PBEsol gives the (101) surface of Hf4NiP (P4/mcc) (6.0 Å film) a mean nearest-neighbour distance of 2.605 Å, a film thickness t from the outermost nuclear positions of 4.502 Å and a minimum distance between any two atoms of 2.541 Å.
LDA gives the delta′-Ti₂N (001) surface (film thickness 4.4 Å) an E_surf of 2.2 J/m2.
PBEsol predicts that the rutile-type RuO₂ (001) surface (film thickness 4.6 Å) has a density of states within about 0.2 eV of the Fermi energy of 0.677 states/eV per atom.
PBEsol predicts that the neutral magnesium vacancy in trigonal MgZnO₂ (P3m1) (36-atom host supercell, chemical potentials taken from the elemental phases) has a defect formation enthalpy ΔH_f of 8.5 eV.